1. Mn₇S₃Te₄ (Imm2): PBEsol+DMFT (remark: not the ground state) largest long-lived d-shell local moment in the paramagnetic state 4.570 μB, largest equal-time local magnetic moment of any d shell 4.608 μB
2. Ca3Ni2O5 (Immm): PBEsol+DMFT largest long-lived d-shell local moment in the paramagnetic state 1.740 μB, largest equal-time local magnetic moment of any d shell 1.822 μB
3. TiCuSiP (P4/nmm): PBEsol+DMFT largest long-lived d-shell local moment in the paramagnetic state 0.000 μB, largest equal-time local magnetic moment of any d shell 1.616 μB, quasiparticle mass enhancement 1.088
4. ScCo₂Sn (Fm3̄m): PBEsol+DMFT largest long-lived d-shell local moment in the paramagnetic state 0.494 μB, largest equal-time local magnetic moment of any d shell 1.436 μB, quasiparticle mass enhancement 2.076
5. TiCoGe (P-62m), +1.2% biaxial strain in the (0001) plane: PBEsol+DMFT largest long-lived d-shell local moment in the paramagnetic state 0.274 μB, largest equal-time local magnetic moment of any d shell 1.615 μB, quasiparticle mass enhancement 1.412
6. Mn₃B₄ (Immm): PBEsol+DMFT largest long-lived d-shell local moment in the paramagnetic state 1.506 μB, largest equal-time local magnetic moment of any d shell 2.355 μB, quasiparticle mass enhancement 3.905
7. ReFeB₂ (Amm2), fixed MnFeB₂ cell: PBEsol+DMFT largest long-lived d-shell local moment in the paramagnetic state 0.666 μB, largest equal-time local magnetic moment of any d shell 1.789 μB, quasiparticle mass enhancement 1.699
8. ordered CrTe₀.₇₅Se₁.₂₅ (R3): PBEsol+DMFT largest long-lived d-shell local moment in the paramagnetic state 3.472 μB, largest equal-time local magnetic moment of any d shell 3.685 μB